Compound	Symmetry	Case	Method	Remark	Result	experiment
HgSe2Te4Zn5	P3m1, No. 156	-	PET-MAD-S 1.6 (machine-learned potential)	without LO-TO splitting	highest optical phonon frequency at Γ 225 1/cm	-
AgCo4Nb3	P3m1, No. 156	-	GGA-PBEsol	-	electronic density of states near the Fermi level (within about 0.2 eV) 1.150 states/eV per atom; spin polarisation in the vicinity of the Fermi level -42.05 %; maximum site-projected spin moment 1.727 μB	-
Hf4MoN4V	Cm, No. 8	-	r²SCAN	-	ρ 11.98 g/cc; average nearest-neighbor distance 2.119 Å; a-axis lattice constant 9.895 Å; length of lattice vector b 4.539 Å; lattice parameter c 6.218 Å; interaxial angle β in the conventional cell 114.5 °	-
GeSnTe3	P-31m, No. 162	under biaxial strain of -2% in the (0001) plane	rev-vdW-DF2	-	electronic density of states near the Fermi level (within about 0.2 eV) 0.358 states/eV per atom; energy relative to the unstrained structure 4.828 meV per atom; direction-averaged in-plane stress σip (positive for tension) -1.277 GPa	-
Hf2CrZn	P4/mmm	-	GGA-PBEsol	-	lowest optical-branch frequency at the BZ center (negative for an imaginary mode) 91.09 1/cm	-
Co2GeRuSi2	Amm2, No. 38	+2% axial strain along [001] at fixed cross-section	r²SCAN	-	electronic density of states near the Fermi level (within about 0.2 eV) 0.229 states/eV per atom; spin polarisation in the vicinity of the Fermi level 31.88 %; maximum site-projected spin moment 1.057 μB; energy relative to the unstrained structure 4.331 meV per atom; uniaxial stress σ (positive in tension) 5.736 GPa	-
HLi2PSr	Cmcm, No. 63	-	SevenNet-0 (machine-learned potential)	-	atomic volume 17 Å³/atom	-
BaO3Sn	R-3, No. 148	15 GPa	HSE	-	a-axis lattice constant 5.550 Å; lattice parameter c 16.04 Å; ρ 7.079 g/cc; average nearest-neighbor distance 2.116 Å; shortest Ba–X distance (X in the first shell) 2.491 Å; longest Ba bond length in the first coordination shell 2.677 Å	BaO3Sn (Pm-3m) at ambient pressure: density = 7.23 g/cm³ (calculated from lattice parameter)
MnNiSn	Cmcm, No. 63	-	r²SCAN	-	atomic volume 15 Å³/atom	-
Ba2CoLaO6	Fm-3m, No. 225	under biaxial strain of +1% in the (001) plane	GGA-PBEsol	-	electronic density of states near the Fermi level (within about 0.2 eV) 0.545 states/eV per atom; spin polarisation in the vicinity of the Fermi level -99.14 %; maximum site-projected spin moment 1.372 μB; energy relative to the unstrained structure 2.378 meV per atom; direction-averaged in-plane stress σip (positive for tension) 2.757 GPa	-
chalcopyrite As2SiZn	-	under biaxial strain of -1.2% in the (110) plane	GW (G₀W₀@HSE06)	-	theoretical direct band gap 1.757 eV	unstrained As2SiZn (chalcopyrite, I-42d): smallest direct gap = 2.13 eV (298 K)
Ca6O2SiSn	P4/mmm, No. 123	under biaxial strain of +2.4% in the (110) plane	r²SCAN	-	energy relative to the unstrained structure 10.01 meV per atom; direction-averaged in-plane stress σip (positive for tension) 3.034 GPa	-
B2GaIn4P7	Imm2, No. 44	(010) in-plane biaxial strain of +3%, no out-of-plane cell relaxation	GGA-PBEsol	-	median optical transition energy E_med 3.679 eV; energy relative to the unstrained structure 18.48 meV per atom; direction-averaged in-plane stress σip (positive for tension) 4.747 GPa	-
CaCu4MgP4Sr2	C2/m, No. 12	-	PET-OMat-S (machine-learned potential)	-	atomic volume 19 Å³/atom	-
Ni2Ti	Immm, No. 71	-	AM05	doubtful: it relaxed to a cell whose proportions differ from the given one's by over 8%	theoretical band-gap energy 0.0 eV	-
LaC2	Fm-3m	on the lattice of LaN2	AM05	-	electronic density of states near the Fermi level (within about 0.2 eV) 0.865 states/eV per atom; Fermi-surface average of vF 5.146 10⁵ m/s	-
FePtRh	P4/nmm, No. 129	-	LDA	-	net spin moment 0.9 μB per atom	-
Bi5InTa3	P6/mmm, No. 191	under biaxial strain of -3% in the (10-10) plane	CHGNet 0.3.0 (machine-learned potential)	-	atomic volume 28 Å³/atom	-
Si3Ti2	P-4c2, No. 116	-	SCAN+rVV10	-	theoretical band-gap energy 0.0 eV	-
Cu2MnRh5	I4/mmm, No. 139	under biaxial strain of +0.8% in the (100) plane	HSE	-	net spin moment 0.4 μB per atom	-
Ga2In5N8Sb	P3m1, No. 156	-	HSE	-	theoretical band-gap energy 0.0 eV	-
C20H10N2	P-1, No. 2	2 GPa	r2SCAN+rVV10	-	theoretical band-gap energy 0.8 eV	-
Co9Ga2Zn	P4/mmm, No. 123	12 GPa	r²SCAN	-	net spin moment 1.1 μB per atom	-
chalcopyrite AlCuS2	I-42d, No. 122	under biaxial strain of +1% in the (001) plane	HLE17	-	theoretical direct band gap 2.812 eV	unstrained AlCuS2 (I-42d): band gap = 3.45 eV